[r²SCAN+rVV10] bare (-111) surface of monoclinic ZrO2, etch step F2(g) → F (on 1 O and 1 Zr) + F (on 1 Zr) (F2 breaking its F-F bond), 1.33 nm² surface cell: zero-point correction to the reaction energy (from the separated reactants to the product) = 0.04 eV
[transition-state theory on HSE06-D3(BJ)//r²SCAN+rVV10] methyl-functionalized amorphous SiO2 (model of SiOCH) with 2.8 Si-CH3/nm² and 1.4 OH/nm², bis(ethylcyclopentadienyl)ruthenium adsorbed on a full inhibitor layer of (tert-butyl)(dimethylamino)dimethylsilane (bound by SiMe2(tBu)(NMe2) + H* → SiC6H15* + C2H7N; 0.7 per nm²), 1.45 nm² supercell (remark: not checked against measurements; one patch of a glass that a learned potential made; the slab may have a lower form; with estimated vibrations): Arrhenius activation energy of molecular desorption (250 °C) = 0.80 eV, log10 of the rate constant of molecular desorption in s⁻¹ (150 °C) = 8.6, log10 of the rate constant of molecular desorption in s⁻¹ (250 °C) = 10.5, log10 of the rate constant of molecular desorption in s⁻¹ (350 °C) = 11.7
[ωB97X-D3(BJ)] gaseous Ru(dmbd)(CO)3, name: tricarbonyl(2,3-dimethylbutadiene)ruthenium: zero-point energy = 4.664 eV
[r²SCAN+rVV10] Sr4Ti3O10 in the Ruddlesden-Popper structure with lanthanum on strontium sites and aluminum on titanium sites (1 La and 1 Al in 2 formula units), lowest arrangement found, stress-free, space group C2, the ideal Ruddlesden-Popper cell's axes a ≤ b (remark: not checked against measurements; the soft mode is very sensitive to the pseudopotentials; includes local shifts around the defects): ionic polarization from formal charges = 0.8 μC/cm²
[PW6B95-D3(BJ)//ωB97X-D3(BJ)] the gas-phase insertion MoH2Cp2 + SiCl2 → MoH(SiHCl2)Cp2 (remark: the same calculation in ωB97M-V missed its lab check on activation energies; part of the path wasn't followed, so the barrier may be higher): transition-state enthalpy at 298 K (relative to the separated reactants, singlet path) = 5.2 kJ/mol
[r²SCAN+rVV10] (Bi, Ta) co-doped anatase TiO2 (1 Bi_Ti + 1 Ta_Ti in 8 f.u.), lowest-energy configuration found, zero stress, space group P1 (remark: not checked against measurements): share of O in the valence band edge = 0.74, share of Bi in the valence band edge = 0.19, share of Ti in the valence band edge = 0.06, share of Ti in the conduction band edge = 0.92, share of Ta in the conduction band edge = 0.05
[ωB97M-V without VV10//ωB97X-D3(BJ)] gaseous SnHF2, name: difluorohydridotin: dipole moment = 3.48 D
[a mean-field microkinetic model on optB88-vdW//rev-vdW-DF2 (worse than guessing on published processes)] thermal ALD cycle Co(Me-amd)2 → SiH4 → H2 for CoSi2 on the Si-terminated (111) face of CoSi2, doses: 10 Pa for 2 s then 100 Pa for 10 s then 100 Pa for 10 s, with 5 s purges, Me-amd: N,N'-dimethylacetamidinate (remark: this model missed its lab check; growth from the precursor alone may be false; the precursor already loosens a ligand as it lands; the model has no sink for the precursor's carbon, so any that stays limits growth; self-limited growth; the amount may depend on the film's assumed reach): net Co growth per cycle (300 °C) = 24 atoms/nm², net Si growth per cycle (300 °C) = 49 atoms/nm²
[HSE06 (partly with r²SCAN force constants) + T-matrix and Boltzmann transport] zinc-blende carborundum, I_C, +3 charge state, excluding phonon scattering by free carriers (remark: the same calculation in r2SCAN missed its lab check on dopants that give free carriers; the defect's scattering is probably a little low; may not be converged in the phonon mesh; rough, as it's largely extrapolated to long waves; from a small supercell, whose images affect the defect strongly): lattice thermal conductivity at 300 K (1e21 defects/cm³) = 53.2 W/(m K)
[collision-limit rate theory on CCSD(T)//ωB97X-D3(BJ)] homogeneous gas reaction in which HfF4 and AlH(CH3)2 swap ligands to yield HfHF3 and Al(CH3)2F (remark: not checked against measurements; no saddle was found, and the real rate may be far lower; one step's saddle wasn't found in DFT; the pair may be trapped as a complex): log10 of an upper bound on the rate constant in cm³ molecule⁻¹ s⁻¹ (100 °C, high-pressure limit) = -11.3, log10 of an upper bound on the rate constant in cm³ molecule⁻¹ s⁻¹ (200 °C, high-pressure limit) = -10.7, log10 of an upper bound on the rate constant in cm³ molecule⁻¹ s⁻¹ (300 °C, high-pressure limit) = -10.4, log10 of an upper bound on the rate constant in cm³ molecule⁻¹ s⁻¹ (400 °C, high-pressure limit) = -10.1
[HSE06-D3//r²SCAN+rVV10] AlMe3 adsorbed on hydroxylated bixbyite In2O3(111), with 3.4 bridging OH per nm², coverage 0.56 per nm², intact (remark: not checked against measurements; at best metastable, as a reacted form is lower in r2SCAN+rVV10): adsorption energy (against half a free Al2Me6 molecule) = -1.71 eV
[transition-state theory on HSE06-D3(BJ)//r²SCAN+rVV10] OH-terminated amorphous Al2O3 (7.2 OH nm⁻²), reaction [C2H5O]* + Mo(NtBu)2(NMe2)2 → NMe2* + [C2H5O]Mo(NtBu)2(NMe2) (Mo(NtBu)2(NMe2)2 = bis(tert-butylimido)bis(dimethylamido)molybdenum) at a full inhibitor layer of ethanol (bound by EtOH + OH* → C2H5O* + H2O; 5.4 per nm²), less one molecule per cell,, A = 1.11 nm², P = 10 Pa (remark: not checked against measurements; crowded by its periodic images; from a constrained structure, not a true saddle; in the adsorbed product the ligand only bridges to the surface; one patch of a glass that a learned potential made; the constraint may raise the top; the slab has a lower form; with estimated vibrations): log10 of the net rate per site in s⁻¹, ignoring competing reactions (150 °C) = -19.4, log10 of the net rate per site in s⁻¹, ignoring competing reactions (250 °C) = -17.2, log10 of the net rate per site in s⁻¹, ignoring competing reactions (350 °C) = -15.6
[LAK + Boltzmann transport with a constant mean free path] L12 LaPb3 (space group Pm-3m, #221), DFT-r2SCAN optimised crystal structure (remark: the same calculation in r2SCAN missed its lab check; the mean Hall coefficient's sign depends on the scattering that is assumed): ordinary weak-field Hall coefficient at 295 K (negative if electron-like) = 0.736 ×10⁻¹⁰ m³/C
[r²SCAN+rVV10] GaN(10-10) surface with every topmost Ga capped by one NH2 and every topmost N by one H, surface N atom (bonded to 2 H and Ga; accepting 2 H bonds from N, donating an H bond to N; level with the surface's top heavy atom; one of 6 alike): shortest bond length N-H = 1.01 Å, longest bond length N-H = 1.02 Å, bond length N-Ga = 1.89 Å, shortest hydrogen-bond length from H to its acceptor (accepted from N) = 2.25 Å, hydrogen-bond length from H to its acceptor (donated to N) = 2.25 Å
[r²SCAN+rVV10] wurtzite GaN with B on 12.5% of the cation sites, stress-free, one quasi-random Ga42B6N48 cell (remark: this method missed its lab check): optical permittivity perpendicular to c = 5.36, optical permittivity along c = 5.55
[CCSD(T)//ωB97X-D3(BJ)] the gas-phase dissociative electron attachment e⁻ + PtOBr → PtBr⁻ + O (remark: not checked against measurements; some of this molecule's thresholds have a large triples correction; includes a large, rough spin-orbit shift; a ground state's spin is unsure): thermochemical threshold energy at 0 K = 1.57 eV
[harmonic transition-state theory on optB88-vdW//rev-vdW-DF2] Rh(C2H5)(PF3)2* + H* → Rh(PF3)2* + C2H6* on RhAl(110) (Al/Rh termination) (remark: the same calculation in rev-vdW-DF2 missed its lab check on barriers): log10 of the forward rate constant in s⁻¹ (200 °C, per site at unit coverages) = 8.5, log10 of the forward rate constant in s⁻¹ (300 °C, per site at unit coverages) = 9.3, log10 of the forward rate constant in s⁻¹ (400 °C, per site at unit coverages) = 9.9, log10 of the backward rate constant in s⁻¹ (300 °C, per site at unit coverages) = 1.6
[RPBE//PBE0-D3(BJ)] gas-phase reaction AlH2(iPr-amd) → AlH(CH3CH(CH3)NC(CH2)NCH(CH3)CH3) + H2, iPr-amd: N,N'-diisopropylacetamidinate (remark: the same calculation in ωB97M-V missed its lab check on main-group barriers): activation enthalpy at 298 K (one step) = 201.6 kJ/mol
[ωB97M(2)//PBE0-D3(BJ)] gas-phase reaction LaI2 → LaI + I (remark: not checked against measurements; a ground state's spin is unsure): bond dissociation enthalpy at 298 K = 367.9 kJ/mol
[ωB97M-V//ωB97X-D3(BJ)] the gas-phase dissociation HNiPr2⁺ → NHiPr + iPr⁺, parent molecule: diisopropylamine (remark: not checked against measurements): dissociation energy at 0 K = 2.91 eV
[LAK on r²SCAN geometries] a-InGaZnO4 (cooling rate 270 K/ps), Zn atom (bonded to 4 O at 1.91 to 2.05 Å), defect-free quenched configuration #3 (remark: such values missed their lab check; a learned potential made the glass; the sign means little, as η is near 1): quadrupole coupling C_Q of ⁶⁷Zn = 10.2 MHz
[LDA on r²SCAN+rVV10 geometries] substitutional nitrogen at the O site in the 180° polarization domain wall lying on (010) in Pca2_1 Hf0.5Zr0.5O2, with the tetragonal pattern kept and the polar layers in register, cations ordered in planes that alternate along c, at -2% biaxial strain across the polar axis, charge -1, defect at (0.25, 0.75, 0.25) of the non-polar parent's cell, 3-fold O site, one defect per 53 Å² of wall, wall moving with oxygen staying in its cation tetrahedron (remark: not checked against measurements; the periodic cell distorts the wall's potential step; a lower state, in which the wall leaves or distant rows reverse, isn't counted; corrected for a drift in the clean cell's energy; no true barrier, as the top lies below an end in this method; uncorrected for its images' field, which can attract the wall): barrier for the wall to step through the defect (easier direction) = -0.015 eV, barrier for the wall to step through the defect (harder direction) = 0.325 eV
[r²SCAN on r²SCAN+rVV10 geometries] bare (-111) surface of monoclinic HfO2, intact adsorbed AlEt3, surface concentration Γ = 0.76 nm⁻²: shift of the vacuum level by the adsorbate (relative to the adsorbate-free surface) = -0.05 eV
[PBEsol + Boltzmann transport with a constant mean free path] D022 NbPd3 (space group I4/mmm), r2SCAN structure (remark: the same calculation in r2SCAN missed its lab check): ordinary weak-field Hall coefficient at 295 K (negative if electron-like) (field along a) = 0.492 ×10⁻¹⁰ m³/C, ordinary weak-field Hall coefficient at 295 K (negative if electron-like) (field along c) = -0.082 ×10⁻¹⁰ m³/C, ordinary weak-field Hall coefficient at 295 K (negative if electron-like) (averaged over directions) = 0.300 ×10⁻¹⁰ m³/C
[PBEsol on r²SCAN+rVV10 geometries] a free-standing (010) film of 6 cation layers cut from monoclinic (P21/c) Hf0.5Zr0.5O2, Hf and Zr in alternate planes, with 2 HCl taken up on each face per 27 Å² cell (remark: not checked against measurements; sensitive to the arrangement of H): magnitude of the difference between its faces' vacuum levels = 0.00 eV
[rev-vdW-DF2] NH2NH* dissociation into NH2* and NH* on Rh(111) (remark: not checked against measurements): reaction energy (each species adsorbed separately) = -1.18 eV
[HSE06 on r²SCAN+rVV10 geometries] monolayer Bi2Se3 on a polar monolayer of α-In2Se3, 1×1 on 1×1 cells, the polar layer strained to fit, the polar layer's dipole away from Bi2Se3, which lies on its sixfold side (remark: not checked against measurements): valence band maximum relative to the vacuum above (at 0.19 of the way from Γ to K) = -6.354 eV, share of the valence band maximum on layer 1 from the bottom = 14 %, share of the valence band maximum on layer 2 from the bottom = 86 %, conduction band minimum relative to the vacuum above (at Γ) = -5.471 eV, share of the conduction band minimum on layer 1 from the bottom = 91 %, share of the conduction band minimum on layer 2 from the bottom = 9 %
[r²SCAN+rVV10] a shorted capacitor of polar (Pca21) Hf0.5Zr0.5O2 (111) between V-ended VN(111) electrodes, 6 cation planes thick, ordered alloy, rock-salt VN strained to fit the film, abrupt single-domain model, polarization counted from cubic fluorite (remark: the same calculation in HSE06 missed its lab check; the electrode is strained by up to 6.9%; an electrode reconstructed): electron barrier (interface that the polarization points away from) = 1.07 eV, electron barrier (interface that the polarization points toward) = 0.97 eV, hole barrier (interface that the polarization points away from) = 3.54 eV, hole barrier (interface that the polarization points toward) = 3.64 eV
[r²SCAN-D4//ωB97X-D3(BJ)] gas-phase dissociative electron attachment e⁻ + pyrimidine → C4H3N2 (SMILES [c]1cncnc1) + H⁻ (remark: not checked against measurements): thermochemical threshold energy at 0 K = 3.93 eV
[r²SCAN+rVV10] wurtzite GaN with Zn on 4.17% of the cation sites and Hf on 4.17% of the cation sites, stress-free, one quasi-random Ga44Zn2Hf2N48 cell: mean Bader charge of Ga = 1.67 e, mean Bader charge of Zn = 1.11 e, mean Bader charge of Hf = 2.34 e, mean Bader charge of N = -1.67 e
[optB88-vdW//rev-vdW-DF2] F atom transfer from adsorbed SiF3CH3 to the Si-terminated NiSi2(111) surface, leaving SiF2CH3* (remark: the same calculation in rev-vdW-DF2 missed its lab check): activation barrier from the adsorbed reactant = 1.17 eV, energy of the transition state relative to the gas-phase reactant = 0.82 eV
[ωB97M-V/SMD//B3LYP-D4] cleavage of the Hf–O bond by aqueous HF2⁻ in the Hf(OH)3-OHf(OH)3 cluster model of HfO2, no further explicit waters, etchant at 1 mol/L, a path on which the metal first binds the new group (remark: this method missed its lab check; a structure keeps a stray imaginary mode; includes the metal's uptake of water; the metal may hold too few waters; with so few waters the separated reactants lie too high, so the etchant seems too reactive; forms with a further bridge, which can be much lower, were left out): electronic energy of the third intermediate relative to the separated reactants (with the bond whole and a new group other than water on the metal) = -186.3 kJ/mol